Mo3Si5C8 in P3m1 by r2SCAN → density of states within about 0.4 eV of the Fermi level 0.333 states/eV per atom